First-principles data

When gaseous SnMe3Br⁺ (doublet, cation of: bromotrimethyltin) is calculated with ωB97X-D3(BJ), the largest ∠C–Sn–C is 130 deg.